DFT results

Ta2Fe3Rh (P63/mmc) was studied in r²SCAN, where its electron occupation of the 5d subshell per tantalum atom equals 4.1, its occupied Ta 5d band center relative to the Fermi level equals -2.58 eV, its electron occupation of the 3d subshell per iron atom equals 6.7, its occupied Fe 3d band center relative to the Fermi level equals -2.96 eV, its electron occupation of the 4d subshell per rhodium atom equals 8.2 and its occupied Rh 4d band center relative to the Fermi level equals -3.73 eV.